DFT results

formula & symmetry & method & result \\
\hline
Sb1 Sn3 Ti12 & Pmmm & DFT (r2SCAN) & DOS at the Fermi level (SOC included) 0.78 per eV per atom \\
Fe(BF4)3 & P63/m & hybrid DFT (HSE06) & calculated E$_g$^dir 4.32 eV \\
Br6 Er1 Rb1 Tl2 & R3 & r2SCAN+rVV10 & in-plane (ab) hole effective mass 3.0 m₀; hole effective mass along c 14 m₀ \\
Au1 Ga3 Y3 & C2/m & DFT (r2SCAN) & Bader partial charge averaged over Y sites 1.63 e; Bader partial charge averaged over Au sites -1.59 e; Bader partial charge averaged over Ga sites -1.10 e \\
Ag2 Mn1 S4 Sn1 & I-4 & DFT (r2SCAN) & unsigned on-site spin magnetic moment (Mn, w/ SOC) 4.17 μ_B \\
C$_{12}$H$_{16}$Cl$_2$N$_4$Ni & P2$_1$/c & r2SCAN+rVV10 & formation energy per atom -0.21 eV/atom \\
Co1 O6 Ru1 Sr3 & C2/c & r2SCAN+U & electron effective mass along b 4.4 m₀; electron effective mass perpendicular to the bc plane 4.5 m₀ \\
Au4 Pd5 W1 & P4/mmm & DFT (r2SCAN) & W 5d orbital occupancy per atom 4.8; centroid of the occupied W 5d PDOS (E$_F$ = 0) -2.97 eV; Pd 4d orbital occupancy per atom 9.3; centroid of the occupied Pd 4d PDOS (E$_F$ = 0) -2.62 eV; Au 5d orbital occupancy per atom 9.7; centroid of the occupied Au 5d PDOS (E$_F$ = 0) -4.13 eV \\